We ran PET-MAD-S 1.6 (machine-learned potential) on trigonal In2SSiTe2 [P3m1] (remark: without LO-TO splitting) and found that its highest optical phonon frequency at Γ is 271 1/cm.